When unstrained AgGaS2 (chalcopyrite, I-42d) is measured, the band gap is 2.7 eV (298 K). We ran SG4 on tetragonal silver thiogallate ((100)-plane biaxial strain: +0.8%) and found that its theoretical energy band gap is 1.00 eV.